Task: estimate the transition-state theory on r2SCAN+rVV10 result for tris(dimethylamino)silane adsorbed on a full inhibitor layer of (dimethylamino)trimethylsilane (bound by SiMe3(NMe2) → SiC5H14N* + ½ H2; 1.9 per nm²), less one molecule per cell, on clean (0001) surface of ruthenium (1.57 nm² cell, gas at 10 Pa) (remark: not checked against measurements; with estimated vibrations).
Answer: log₁₀ of the equilibrium fractional surface coverage of the undissociated molecule at 250 °C, reactions excluded -1.7

Q: What does B2GP-PLYP-D3(BJ)//ωB97X-D3(BJ) give for the gas-phase dissociative electron attachment e⁻ + SnH2(NH2)2 → SnH2(NH2)⁻ + NH2 (remark: not checked against measurements)?
A: The thermochemical threshold Eth(0 K) is 1.36 eV.

Q: What does r2SCAN on HSE06 geometries give for a vacancy–F defect pair (V_Sn–F_O) in rutile SnO₂ (charge -2, spin 1/2, about C1 symmetry, nucleus: Sn with 6 O at 2.06 to 2.08 Å, 3.57 Å from the atom with the most spin)?
A: The Voronoi spin population of the atom is -0.001 electrons.

Task: estimate the rev-vdW-DF2 result for the reaction Al(dmap)(CH3)* → Al(CH3)* + dmap* on Cu(111) (dmap: 1-dimethylamino-2-propoxide) (remark: this method puts whole depositions too far uphill).
Answer: reaction energy E_rxn, non-interacting separate adsorbates 1.04 eV

Task: estimate the scalar-relativistic ωB97M-V result for a neutral Ga atom interacting with a neutral As atom in vacuum (lowest electronic state found, head-on collision, by centre-of-mass energy) (remark: not checked against measurements).
Answer: r_min(E = 1 eV) 1.803 Å, r_min(E = 3 eV) 1.689 Å, r_min(E = 10 eV) 1.490 Å, r_min(E = 30 eV) 1.265 Å, r_min(E = 100 eV) 1.007 Å and r_min(E = 300 eV) 0.799 Å

Q: What does PBEsol give for interstitial C at the Σ5 (210)[001] symmetric tilt grain boundary in CsCl-type RuAl (one solute atom per 1.19 nm²) (remark: not checked against measurements)?
A: The E_seg at the most stable site, relative to a bulk RuAl interstitial site (negative = bound) is -0.67 eV.

Task: estimate the rev-vdW-DF2//r2SCAN+rVV10 result for atomic H adsorbed on fluorinated rutile TiO2(110), with 5.2 terminal F and 5.2 bridging F per nm² (coverage 0.87 per nm²) (remark: not checked against measurements; a self-trapped state could be lower; the gap nearly closes, so it's sensitive to the cell and method; depends on the slab's thickness; the surface is metastable, as it has a lower form).
Answer: adsorption energy (negative if bound) -2.94 eV and adsorption energy per half H₂ molecule consumed, free H₂ as reference -0.51 eV

Task: estimate the detailed balance with unit sticking on rev-vdW-DF2 result for HiPr-amd adsorbed on Ni/Si-terminated NiSi(111) (HiPr-amd: N,N'-diisopropylacetamidine) (remark: this method missed its lab check on binding energies).
Answer: log10(kd/s⁻¹) for desorption at 200 °C -3.4, log10(kd/s⁻¹) for desorption at 300 °C 0.8 and log10(kd/s⁻¹) for desorption at 400 °C 3.7

Q: What does HSE06 ΔSCF on r2SCAN geometries give for a vacancy–W defect pair (V_Hf–W_Hf) in HfZrO₄ (No. 7) (polar orthorhombic phase, Hf and Zr in alternate (001) planes, charge -2, atom: O with 1 W at 1.77 Å and 1 Zr at 2.29 Å, 1.8 Å from the defect) (remark: such values missed their lab check)?
A: The O 1s XPS chemical shift vs. the equivalent site in the defect-free crystal is 0.78 eV and the O 1s core-level shift with respect to the site-averaged pristine bulk value is 0.54 eV.

Task: estimate the ωB97M-V//r2SCAN+rVV10 result for the reaction O-H* + TiCl4 → O-TiCl3* + HCl on amorphous HfO₂ with 6.7 OH per 100 Å² of surface (1.19 nm² cell) (remark: r2SCAN+rVV10 missed its lab check on barriers; one patch of a glass that a learned potential made).
Answer: transition-state energy relative to the separated reactants -1.34 eV

Task: estimate the r2SCAN+rVV10//rev-vdW-DF2 result for atomic O adsorbed on Si-terminated hexagonal MoSi2(10-11) (remark: the same calculation in rev-vdW-DF2 missed its lab check).
Answer: formation energy relative to H₂O(g) and H₂(g) -1.09 eV

Q: What does r2SCAN give for an O atom (bonded to 2 Ga and 1 Zn; 3.02 Å from the defect) at an O vacancy holding two H (charge +2; as one H on metal and a hydroxyl; the missing O was bonded to 2 In and 1 Ga; nearest metals Ga at 1.7 Å, In at 2.0 Å, In at 2.4 Å, Ga at 3.3 Å and Zn at 3.8 Å) in low-density non-crystalline InGaZnO₄ (mass density 4.75 g/cm³) (remark: such values missed their lab check; a learned potential made the glass)?
A: The ¹⁷O NMR quadrupolar coupling parameter C_Q is 5.63 MHz and the asymmetry parameter of the nuclear quadrupole interaction is 0.12.

Task: estimate the rev-vdW-DF2 on r2SCAN+rVV10 geometries result for one Na atom on a substrate-free 1T-SnS₂ single layer with an isolated S vacancy in the upper atomic plane of S (remark: not checked against measurements; a trap on the path costs more to leave).
Answer: permeation barrier through the sheet from the upper side, relative to the adsorption site where the atom lands 1.34 eV and through-sheet diffusion barrier from below, starting at the landing site 1.81 eV

Q: What does HSE06 give for Ga on Si's site next to In on Si's site in diamond cubic Si (Fd-3m) (charge -1, spin 1/2, about C3v symmetry, nucleus: Si with 4 Si at 2.35 to 2.36 Å, 5.78 Å from the atom with the most spin, mean of 3 alike) (remark: the isotropic part lacks core polarization)?
A: The ²⁹Si a_iso is -11.6 MHz and the ²⁹Si dipolar hyperfine coupling T (A∥ = a_iso + 2T) is -1.85 MHz.

Task: estimate the r2SCAN+rVV10 result for H₂S at the α-quartz SiO₂(0001) surface, F density 9.7 per nm² (coverage 0.70 per nm², intact) (remark: not checked against measurements).
Answer: adsorption energy (negative if bound) -0.23 eV

Q: What does ωB97M-V/SMD//B3LYP-D4 give for the aqueous cleavage of the Si-O bond of Si(CH3)(OH)2-OSiH3 (a cluster model of a low-k organosilicate) by water (helped by H2PO4⁻) (3 further explicit waters, etchant at 1 mol/L, associative path) (remark: this method missed its lab check)?
A: The reactant-complex free energy at 25 °C, referenced to the free reactants is 15.9 kJ/mol, the free energy of the adduct intermediate relative to the isolated reactants at 25 °C is 81.7 kJ/mol and the Gibbs free energy change from the separated reactants to the product complex at 25 °C is 25.2 kJ/mol.